Calculated properties

Pd3NiSe8 (space group C2/m) was studied in rVV10, where its density of states within about 0.4 eV of the Fermi level equals 0.462 states/eV per atom, its shear modulus (Hill average) equals 24.66 GPa, its Young's modulus (Hill average) equals 65.35 GPa and its Poisson's ratio (Hill average) equals 0.325.
Within HSE06, a neutral Al self-interstitial in SrPtCuAl5 (space group #44) (32-atom cell) is found to have a density of states within about 0.4 eV of the Fermi level of 0.252 states/eV per atom.
Rh substituting for Al in purple plague (AuAl2) (space group Fm-3m) (1 in 32) was studied in LDA (remark: doubtful), where its density of states within about 0.4 eV of the Fermi level equals 0.352 states/eV per atom.
Within LDA, S substituting for Se in AgCu8Se6 (space group #148) (1 in 12) is found to have a density of states within about 0.4 eV of the Fermi level of 0.536 states/eV per atom.
Si substituting for Sn (next to 3 Ge and 1 Sn) in Sn2Ge3 (space group Cm) (1 in 12) was studied in PBEsol, where its density of states within about 0.4 eV of the Fermi level equals 0.105 states/eV per atom.
Mo4Fe3 (space group #65) was studied in PBEsol (remark: doubtful), where its density of states within about 0.4 eV of the Fermi level equals 0.966 states/eV per atom and its largest spin moment on one atom equals 1.129 μB.
A neutral Ge self-interstitial in Sn2Si6C7Ge (space group #160) (48-atom cell) was studied in HSE06, where its density of states within about 0.4 eV of the Fermi level equals 0.065 states/eV per atom.
A neutral Y vacancy in MgY4Te5 (space group I4/m) (30-atom cell) was studied in PBEsol, where its density of states within about 0.4 eV of the Fermi level equals 0.459 states/eV per atom.
Within r2SCAN, In substituting for Pb (site 1 of 2) in NaIrPb2O6 (space group #146) (1 in 6) is found to have a density of states within about 0.4 eV of the Fermi level of 0.427 states/eV per atom.
A neutral Sb antisite on the Cu site (site 1 of 11) in Cu11Sb3 (space group #6) (28-atom cell) was studied in r2SCAN+SOC, where its density of states within about 0.4 eV of the Fermi level equals 0.225 states/eV per atom.
Within PBEsol, Ge substituting for In (site 1 of 6) in Au5Ag4In6 (space group #8) (1 in 18) is found to have a density of states within about 0.4 eV of the Fermi level of 0.351 states/eV per atom.
ZrNiCuAl (space group #187) was studied in r2SCAN, where its density of states within about 0.4 eV of the Fermi level equals 0.527 states/eV per atom.
Within HSE06, neutral H at an interstitial site in Mg8Rh2Au (space group #2) (33-atom cell) is found to have a density of states within about 0.4 eV of the Fermi level of 0.275 states/eV per atom.
Within r2SCAN+D3(BJ)-ATM, Pt substituting for Au in Au2Sn3 (space group #167) (1 in 12) is found to have a density of states within about 0.4 eV of the Fermi level of 0.414 states/eV per atom.
Within PBEsol, Ni substituting for Cr in Cr2GaN (space group P63/mmc) (1 in 16) (remark: doubtful: the cells may be in different spin or electronic states, so their differences needn't come from the stated change) is found to have a density of states within about 0.4 eV of the Fermi level of 0.795 states/eV per atom, a spin polarisation near the Fermi level of 10.91 %, a net spin moment of the cell of 7.451 μB and a largest spin moment on one atom of 1.260 μB.
Within r2SCAN+SOC, a neutral S vacancy (site 7 of 8) in Hf2TaSnS8 (space group #156) (48-atom cell) is found to have a density of states within about 0.4 eV of the Fermi level of 0.277 states/eV per atom.